Formula; Case; Functional; Remark; Solute trapping energy relative to an interstitial site in bulk Cu, negative if trapped [eV]
O at the Σ13 (320)[001] symmetric tilt grain boundary in fcc Cu; most stable interstitial site, one solute atom per 0.69 nm²; r2SCAN; this method missed its lab check; -1.14